DFT results

Mg2AuAg (Fm-3m, No. 225), (110) surface, slab thickness = 18.5 Å
functional: MS-PBEl
density of states N(E) averaged over approximately EF ± 0.2 eV: 0.297 states/eV per atom